Simulation summary

Cadmium at the zirconium position in baddeleyite (O2Zr) (net spin 1 μB at charge +1 and 0 μB at charge 0) was studied in DFT (r2SCAN) (remark: the same atoms are lower as another defect; the host also self-traps holes; from an extrapolated curve; such barriers missed their lab check, and real ones can be far lower), where its classical capture barrier from the configuration-coordinate curves (hole capture at charge 0) equals 0.14 eV and its Marcus capture barrier (hole capture at charge 0) equals 0.16 eV.
A complex of strontium at the hafnium position and a lithium interstitial in monoclinic HfO2 [P21/c, monoclinic] (net spin 1 μB at charge 0 and 0 μB at charge -1, in a metastable form at charge -1) was studied in DD-r2SCAN (remark: one charge is never the lowest (negative U); such barriers missed their lab check, and real ones can be far lower), where its classical capture barrier from the configuration-coordinate curves (electron capture at charge 0) equals 1.69 eV.
A complex of germanium at the aluminum position and a nitrogen-site vacancy in aluminum nitride AlN (net spin 0 μB at charge 0 and 1 μB at charge -1, in a metastable form at charge 0) was studied in DD-r2SCAN (remark: one charge is never the lowest (negative U); from an extrapolated curve; such barriers missed their lab check, and real ones can be far lower), where its classical capture barrier from the configuration-coordinate curves (electron capture at charge 0) equals 0.12 eV.
Within hybrid DFT (HSE06), a complex of tungsten at the hafnium position and a hydrogen interstitial in hafnium zirconium oxide HfZrO4 [Pc, monoclinic] (net spin 1 μB at charge +2 and 2 μB at charge +1, in a metastable form at charge +2) (remark: the pair isn't bound at some charges; such barriers missed their lab check, and real ones can be far lower) is found to have a classical capture barrier from the configuration-coordinate curves (electron capture at charge +2) of 0.87 eV and a Marcus capture barrier (electron capture at charge +2) of 0.79 eV.